DFT results

AM05 run on Ca2MgN2 (C2/m), (001) plane strained biaxially by -1% finished: atomic volume = 17 Å^3/atom
DFT-LDA run on Te2Se (P63mc) finished: atomic volume = 28 Å^3/atom
r²SCAN run on BaZnAg3 (I4mm) finished: atomic volume = 24 Å^3/atom
r2SCAN-L run on Mg3Zr (P4/mmm) finished: atomic volume = 22 Å^3/atom